α-Al₂O₃(0001) covered by 15.3 bridging OH groups per nm², recoil ejection of Al from the surface, momentum imparted along the outward normal to Al lying 1.76 Å below the uppermost atom and held to the surface by 6 Al-O bonds, 1.37 nm² surface cell at 0 K / r2SCAN molecular dynamics (remark: not checked against measurements; may be off, as the trajectory didn't conserve energy well) / estimated residual outward kinetic energy of Al(OH)₃ after escape, for a recoil energy of 8.111 eV: 0.20 eV